Computed values

r2SCAN meta-GGA predicts that La<sub>2</sub>RhIr in #11 has a ρ × λ (worst axis) of 42.9 ×10⁻¹⁶ Ω m².
r2SCAN meta-GGA predicts that BaZn<sub>2</sub>Ga<sub>3</sub> in #191 has a ρ × λ (worst axis) of 11.9 ×10⁻¹⁶ Ω m².
r2SCAN meta-GGA gives Mn2Pd3Pt2 in C2/m a ρ × λ (worst axis) of 21.4 ×10⁻¹⁶ Ω m².
r2SCAN meta-GGA gives SrCu4Al8 in I4/mmm a ρ × λ (worst axis) of 19.0 ×10⁻¹⁶ Ω m².